DFT results

AsP, isolated sheet / GGA-PBEsol / conduction band minimum below the vacuum level 3.97 eV
BiSbI₆, isolated sheet, under an in-plane biaxial strain of +1.6% / HSE / conduction band minimum below the vacuum level 3.82 eV
GeSe, isolated sheet / PW91 / conduction band minimum below the vacuum level 3.46 eV
ordered Hf₀.₅Zr₀.₅SnS₄, isolated sheet / HSE / conduction band minimum below the vacuum level 5.07 eV
WO₂, isolated sheet / HSE06@PBE / conduction band minimum below the vacuum level 4.59 eV
Sr₃SO₆, isolated sheet / PBE0@PBE / conduction band minimum below the vacuum level 0.97 eV
ordered WS₁.₅Se₀.₅, isolated sheet, uniaxial strain εxx = +1.5%, x ∥ shortest lattice vector / GGA-PBEsol (remark: doubtful) / conduction band minimum below the vacuum level 3.60 eV
ordered Sn₀.₅Si₀.₅SSe, isolated sheet / HSE06@PBE (remark: doubtful) / conduction band minimum below the vacuum level 5.26 eV
La₂O₂Sb₂Se₃S, isolated sheet / HSE (remark: doubtful) / conduction band minimum below the vacuum level 4.73 eV
AlOCl, isolated sheet, constrained to the FeOCl lattice / GGA-PBEsol / conduction band minimum below the vacuum level 2.39 eV
Bi2BrICl4, sheet, +1% biaxial strain in its plane / HSE06@PBE (remark: doubtful) / conduction band minimum below the vacuum level 4.00 eV
ordered GeSe₀.₅Te₀.₅, isolated sheet, uniaxial strain of -1% in the sheet plane, transverse to the shortest primitive vector / LDA / conduction band minimum below the vacuum level 3.82 eV
Sn₃HfS₄Se₄, isolated sheet / HSE06@PBE (remark: doubtful) / conduction band minimum below the vacuum level 5.55 eV
V₂O₅, isolated sheet, uniaxial strain εxx = -1.5%, x ∥ shortest lattice vector / GGA-PBE / conduction band minimum below the vacuum level 6.64 eV
In2Sb2S3Te3, sheet / HSEsol (remark: doubtful) / conduction band minimum below the vacuum level 4.72 eV
Cu2MnBr6, sheet, +0.75% biaxial strain in its plane / LDA / conduction band minimum below the vacuum level 5.84 eV
SnPbO₂, isolated sheet, under an in-plane biaxial strain of +2% / GGA-PBE (remark: doubtful) / conduction band minimum below the vacuum level 3.22 eV
ordered W₀.₅Mo₀.₅S₂, isolated sheet, uniaxial strain of -2% in the sheet plane, transverse to the shortest primitive vector / MS2 / conduction band minimum below the vacuum level 4.20 eV
SnSSe, isolated sheet, uniaxial strain εxx = +1.2%, x ∥ shortest lattice vector / PBEsol+SOC (remark: doubtful) / conduction band minimum below the vacuum level 5.52 eV
HfNI, sheet, +1% biaxial strain in its plane / optB88-vdW / conduction band minimum below the vacuum level 4.36 eV
ordered W₀.₅Mo₀.₅O₃, isolated sheet, under an in-plane biaxial strain of +3% / HSE (remark: doubtful) / conduction band minimum below the vacuum level 7.95 eV
CrOCl, isolated sheet / GGA-PBEsol / conduction band minimum below the vacuum level 4.70 eV
ordered MoS₀.₅Se₁.₅, isolated sheet / HSE06@PBE (remark: doubtful) / conduction band minimum below the vacuum level 3.28 eV
Sb₂S₃, isolated sheet, constrained to the Sb₂Se₃ lattice / HSE06@PBE / conduction band minimum below the vacuum level 4.46 eV